First-principles data

compound; space group; theory; result
MgGa5O8; F-43m; MACE-MPA-0 (machine-learned potential); incompressibility 141 GPa
SiGe5P8; Cc; DFT (r2SCAN); average volume per atom 21.7 A^3/atom